Simulation summary

amorphous SiO2 surface bearing 4.1 OH groups per nm², MoCl5 adsorbed on a full inhibitor layer of butylphosphonic acid (bound by BuPO3H2 + OH* → PC4H10O3* + H2O; 3.4 per nm²), 1.45 nm² supercell, gas pressure 10 Pa
functional: transition-state theory on r²SCAN+rVV10
remark: not checked against measurements; one patch of a glass that a learned potential made; the slab has a lower form; with estimated vibrations
log10 θ_eq of the intact molecule at 400 °C, neglecting reactions: -8.4